First-principles data

Within PBEsol, CuAu-ordered Al0.5In0.5As (P-4m2, No. 115) (uniaxial strain ε = -0.8% along [110]) is found to have an a-axis lattice constant of 4.147 angstrom, a length of lattice vector c of 5.892 angstrom, a calculated density of 4.780 g cm⁻³, a mean nearest-neighbour (NN) spacing of 2.510 angstrom, a shortest bond length from In to its first coordination sphere of 2.616 angstrom and a longest center-to-vertex distance in the In coordination polyhedron of 2.616 angstrom.
Ca4V3RuO12 (I4/mmm) was studied in PBE+U, where its a-axis lattice constant equals 7.734 angstrom and its length of lattice vector c equals 7.695 angstrom.
rhombohedral Ga7P4As3 (R3, No. 146) (+0.5% (0001) biaxial strain) was studied in PBEsol, where its a-axis lattice constant equals 10.40 angstrom, its length of lattice vector c equals 9.556 angstrom, its calculated density equals 4.658 g cm⁻³, its mean nearest-neighbour (NN) spacing equals 2.380 angstrom, its shortest bond length from P to its first coordination sphere equals 2.362 angstrom and its longest center-to-vertex distance in the P coordination polyhedron equals 2.383 angstrom.
hexagonal TiReS2Se2 (P-6m2, No. 187) was studied in PBE+D3(BJ), where its a-axis lattice constant equals 3.309 angstrom, its length of lattice vector c equals 11.72 angstrom, its calculated density equals 6.816 g cm⁻³, its mean nearest-neighbour (NN) spacing equals 2.473 angstrom, its shortest bond length from Re to its first coordination sphere equals 2.518 angstrom and its longest center-to-vertex distance in the Re coordination polyhedron equals 2.518 angstrom.
monoclinic ordered Zr0.25Ti0.75Si (Pm, No. 6) was studied in PBEsol, where its a-axis lattice constant equals 5.056 angstrom, its cell parameter along the b axis equals 3.661 angstrom, its length of lattice vector c equals 6.596 angstrom, its calculated density equals 4.722 g cm⁻³, its mean nearest-neighbour (NN) spacing equals 2.498 angstrom and its β angle of the conventional unit cell equals 90.67 °.
tetragonal ordered InP0.5As0.5 (P-4m2, No. 115) (uniaxial strain ε = +0.75% along [001]) was studied in PBEsol, where its a-axis lattice constant equals 4.223 angstrom, its length of lattice vector c equals 6.018 angstrom, its calculated density equals 5.191 g cm⁻³, its mean nearest-neighbour (NN) spacing equals 2.579 angstrom, its shortest bond length from In to its first coordination sphere equals 2.564 angstrom and its longest center-to-vertex distance in the In coordination polyhedron equals 2.622 angstrom.
BiRuO3 (R3c) (-1.5% biaxial strain in the (0001) plane) was studied in PBEsol, where its a-axis lattice constant equals 5.648 angstrom, its length of lattice vector c equals 12.64 angstrom, its calculated density equals 10.21 g cm⁻³, its mean nearest-neighbour (NN) spacing equals 2.083 angstrom, its shortest bond length from Ru to its first coordination sphere equals 2.020 angstrom and its longest center-to-vertex distance in the Ru coordination polyhedron equals 2.034 angstrom.
orthorhombic ordered Ta0.75Nb0.25C (Pmm2, No. 25) was studied in PBE, where its a-axis lattice constant equals 3.054 angstrom, its cell parameter along the b axis equals 5.755 angstrom, its length of lattice vector c equals 5.293 angstrom, its calculated density equals 12.20 g cm⁻³, its mean nearest-neighbour (NN) spacing equals 2.273 angstrom and its shortest bond length from Nb to its first coordination sphere equals 2.281 angstrom.